Computed values

Q: What does r²SCAN+U give for Ba3NiSn2O9 (P-3m1, trigonal)?
A: The formation energy is -2.2 eV per atom.

Task: estimate the r2SCAN meta-GGA result for Fr2EuAgF6 (Fm-3m, cubic).
Answer: formation energy -3.0 eV per atom

Q: What does r2SCAN meta-GGA give for Sr3Ni2Zn2As4 (P-3m1)?
A: The formation energy is -0.8 eV per atom.

Task: estimate the r2SCAN meta-GGA result for Ba6Cu2Zn (Immm, orthorhombic).
Answer: formation energy 0.0 eV per atom

Q: What does r2SCAN meta-GGA give for LaPtIn5 (P4/mmm, tetragonal)?
A: The formation energy is -0.6 eV per atom.

Q: What does r²SCAN+rVV10 give for C4H6BF4LiO2 (P212121, orthorhombic)?
A: The formation energy is -1.4 eV per atom.

Task: estimate the r2SCAN meta-GGA result for BaSr5Ca6 (Immm, orthorhombic).
Answer: formation energy 0.0 eV per atom

Q: What does r²SCAN+U give for KNa2FeO3 (Pnma, orthorhombic)?
A: The formation energy is -1.7 eV per atom.

Task: estimate the r2SCAN meta-GGA result for SrScPt2Zn (I-4m2, tetragonal).
Answer: formation energy -1.0 eV per atom

Task: estimate the r²SCAN+U result for CaAgMnCl6 (P-31c).
Answer: formation energy -1.6 eV per atom

Task: estimate the r2SCAN meta-GGA result for La9ScMg2 (P4/mmm).
Answer: formation energy 0.0 eV per atom

Task: estimate the r2SCAN meta-GGA result for MgCuAl3 (P21/m, monoclinic).
Answer: formation energy -0.1 eV per atom

Task: estimate the r2SCAN meta-GGA result for SmCoH6 (R-3m, rhombohedral).
Answer: formation energy -0.4 eV per atom

Q: What does r2SCAN meta-GGA give for Ca2Fe2Co3C4 (Fmmm, orthorhombic)?
A: The formation energy is 0.0 eV per atom.

Q: What does r²SCAN+rVV10 give for Rb2PdSnBr6 (Fm-3m, cubic)?
A: The formation energy is -1.2 eV per atom.

Q: What does r2SCAN meta-GGA give for ThCr2Si2-type SmCo2P2?
A: The formation energy is -1.0 eV per atom.

Task: estimate the r2SCAN meta-GGA result for Ag2Mo3O10 (C2/m, monoclinic).
Answer: formation energy -1.6 eV per atom

Q: What does r2SCAN meta-GGA give for SrYAuSi3 (Fmmm)?
A: The formation energy is -0.7 eV per atom.

Task: estimate the r²SCAN+rVV10 result for Rb2Ag2ZrTeS3 (P1).
Answer: formation energy -1.1 eV per atom

Task: estimate the r2SCAN meta-GGA result for VMoPd (P4/nmm, tetragonal).
Answer: formation energy -0.2 eV per atom

Q: What does r2SCAN meta-GGA give for Mg8Au2In (Imm2, orthorhombic)?
A: The formation energy is -0.3 eV per atom.

Task: estimate the r2SCAN meta-GGA result for CaLaAu10 (Pmmm, orthorhombic).
Answer: formation energy -0.5 eV per atom

Q: What does r2SCAN meta-GGA give for CrB-type tantalum monoboride?
A: The formation energy is -0.9 eV per atom.

Task: estimate the r²SCAN+rVV10 result for CsHgScBr6 (P312, trigonal).
Answer: formation energy -1.5 eV per atom